DFT results

Formula, Space group, Functional, Remark, E_form [eV atom⁻¹]
tetragonal Ag3Ti2, #139, PET-OMat-S (machine-learned potential), -, 0.08
rhombohedral Ga3InSb3As, #160, SCAN, doubtful: it includes the strain energy of another functional's geometry, -0.19